Calculated properties

rev-vdW-DF2 on r2SCAN+rVV10 geometries predicts that one H2S molecule on free-standing pristine hexagonal bilayer SiO2 (remark: r2SCAN+rVV10 missed its lab check on the few such cases measured; partly strain, at r2SCAN+rVV10's lattice constant) has a relative energy of the membrane-crossing TS (free gas + sheet = 0) of 2.01 eV, an Ea for membrane permeation (from the physisorbed state) of 2.16 eV and an overall translocation barrier relative to the in-pore binding site of 1.62 eV.
RPBE-D3(0) on r2SCAN+rVV10 geometries gives one O2 molecule on free-standing pristine graphene (remark: r2SCAN+rVV10 missed its lab check on the few such cases measured; bonds of the sheet break open; one such state, which may not be the lowest) an energy relative to the free gas (dissociated and chemisorbed) of 0.28 eV.
rev-vdW-DF2 on r2SCAN+rVV10 geometries predicts that one NO molecule on free-standing monolayer h-BN with a triangular nine-atom hole (six B and three N) whose 9 rim atoms each carry one H (remark: r2SCAN+rVV10 missed its lab check on the few such cases measured; partly strain, at r2SCAN+rVV10's lattice constant; only a gas that has settled in a well meets a barrier) has a relative energy of the membrane-crossing TS (free gas + sheet = 0) of -0.056 eV.
rev-vdW-DF2 on r2SCAN+rVV10 geometries predicts that one He atom on free-standing monolayer 1H-WSe2 with two Se vacancies, one in each face and as close as they can be (remark: r2SCAN+rVV10 missed its lab check on the few such cases measured; bonds of the sheet break open; partly strain, at r2SCAN+rVV10's lattice constant) has a relative energy of the membrane-crossing TS (free gas + sheet = 0) of 4.11 eV and an Ea for membrane permeation (from the physisorbed state) of 4.14 eV.
rev-vdW-DF2 on r2SCAN+rVV10 geometries gives one He atom on free-standing graphene with a divacancy (remark: r2SCAN+rVV10 missed its lab check on the few such cases measured; partly strain, at r2SCAN+rVV10's lattice constant) a relative energy of the membrane-crossing TS (free gas + sheet = 0) of 3.06 eV and an Ea for membrane permeation (from the physisorbed state) of 3.08 eV.
r2SCAN+rVV10 gives one N2 molecule on free-standing monolayer 1H-MoS2 with one Mo vacancy (remark: r2SCAN+rVV10 missed its lab check on the few such cases measured; one such state, which may not be the lowest) an energy relative to the free gas (chemisorbed) of 2.74 eV.
HSE06-D3(BJ) on r2SCAN+rVV10 geometries gives one Ar atom on free-standing graphene with a 21.8° tilt boundary of pentagons and heptagons (remark: r2SCAN+rVV10 missed its lab check on the few such cases measured; bonds of the sheet break open; partly strain, at r2SCAN+rVV10's lattice constant) a relative energy of the membrane-crossing TS (free gas + sheet = 0) of 15.73 eV and an Ea for membrane permeation (from the physisorbed state) of 15.84 eV.
rev-vdW-DF2 on r2SCAN+rVV10 geometries gives one Ne atom on free-standing pristine monolayer h-BN (remark: r2SCAN+rVV10 missed its lab check on the few such cases measured; bonds of the sheet break open; partly strain, at r2SCAN+rVV10's lattice constant) a relative energy of the membrane-crossing TS (free gas + sheet = 0) of 11.64 eV and an Ea for membrane permeation (from the physisorbed state) of 11.67 eV.